First-principles data

aqueous species Zn(CH4N2S)(H2O)5²⁺, octahedral, singlet, ligand bound by 1 S; ligand, in any protonation state: thiourea | B3LYP-D4/C-PCM with no outer waters | Zn–S(ligand) bond length: 2.429 Å | r_min(Zn–O_water): 2.150 Å | length of the longest zinc–water bond: 2.176 Å